{"compound": "bare Ru(0001) vs. methylated a-SiO2 as a SiOCH model (2.8 nm⁻² Si-CH3, 1.4 nm⁻² OH)", "system": "initial uptake of bis(ethylcyclopentadienyl)ruthenium after the inhibitor (dimethylamino)trimethylsilane (100 Pa; a full layer wherever it stays), partial pressure of the precursor: 10 Pa", "method": "transition-state theory on rev-vdW-DF2//r2SCAN+rVV10 (no better than guessing on published processes)", "remark": "this method missed its lab check on sticking probabilities; first steps on ideal surfaces, not a film's selectivity; one patch of a glass that a learned potential made; the slab may have a lower form; this approach missed its lab check on selectivity; uptake on Ru(0001) is rough", "log10 of the uptake rate ratio of Ru(0001) to SiOCH at 150 °C": 22.1, "log10 of the uptake rate ratio of Ru(0001) to SiOCH at 250 °C": 16.6, "log10 of the uptake rate ratio of Ru(0001) to SiOCH at 350 °C": 13.2}